At the r2SCAN meta-GGA level, tetragonal Pd₄CoNi (space group P4/nmm, No. 129) shows a total magnetic moment per atom of 0.73 μB per atom.

At the r2SCAN meta-GGA level, tetragonal MgP₂ (space group I4₁22, No. 98) shows an elastic stiffness coefficient c33 of 108.0 GPa, an elastic stiffness coefficient c44 of 33.41 GPa and a Poisson's ratio (Voigt–Reuss–Hill average) of 0.286.

According to r2SCAN+D3(BJ), tetragonal GeSeS (space group P4̄m2, No. 115) (2/2 superlattice) has an average electron effective mass of 0.19 m0.

At the OFR2 level, tetragonal Pt₄CoNi (space group P4/nmm, No. 129) shows an electronic DOS in a window of about ±0.4 eV centered on the Fermi energy of 1.077 states/eV per atom, a DOS spin polarization near EF of -36.17 % and a highest spin magnetic moment among all atomic sites of 2.031 μ_B.